Calculated properties

Crystal & Space group & Functional & Nearest neighbours (Ru–As) [Å] & Nearest neighbours (Sr–As) [Å] \\
\hline
SrRu$_{2}$As$_{2}$ & I4/mmm, no. 139 & r2SCAN meta-GGA & 2.41 & 3.37 \\